With ωB97X-D3(BJ), we obtain for the transition state of the gas-phase protolysis Nb(N(CH3)2)5 + CH3CH(CH3)OH → Nb(CH3CH(CH3)O)(N(CH3)2)4 + HN(CH3)2 (on the S = 0 spin surface) a Nb-N distance (breaking bond) of 2.24 Å, a Nb-N Mayer bond order (breaking bond) of 0.55, a H-O distance (breaking bond) of 1.09 Å, a H-O Mayer bond order (breaking bond) of 0.63, a Nb-O distance (forming bond) of 2.29 Å and a Nb-O Mayer bond order (forming bond) of 0.42.